At the HSE06 ΔSCF on r2SCAN geometries level, Al on Ga's site next to interstitial Li in wurtzite GaN [P63mc] (charge +1, atom: Li with 3 N at 1.95 to 1.97 Å and 6 Ga at 2.31 to 2.41 Å, part of the defect) (remark: such values missed their lab check, which had only other elements) shows a ΔE_B(Li 1s) relative to Li_Ga (q = -2) of 4.02 eV. At the HSE06 ΔSCF on r2SCAN geometries level, Li_i–Lu_Hf in monoclinic hafnium oxide [P2_1/c] (charge 0, atom: Li with 5 O at 1.81 to 2.19 Å, 2 Hf at 2.44 to 2.83 Å and 1 Lu at 2.59 Å, part of the defect) (remark: such values missed their lab check, which had only other elements) shows a ΔE_B(Li 1s) relative to Li_Hf (q = -3) of 0.96 eV.